Calculated properties

wolframite-type MnMoO₄ (P2/c) | r2SCAN | computed Eg^dir 1.28 eV